DFT results

Within MACE-MPA-0 (machine-learned potential), IrWO$_5$ (space group Amm2) (+1.6% biaxial strain in the (001) plane) is found to have a V/N of 14 Å³/atom.